{"compound": "ordered Mg0.6Zn0.4O", "space_group": "R-3m", "system": "oxygen-site bromine (site 1 of 3), 1 in every 20 substituted", "method": "DFT-PBE", "calculated widest gap in the density of states around E_F [eV]": 2.068, "calculated HOMO-LUMO gap [eV]": 0.000}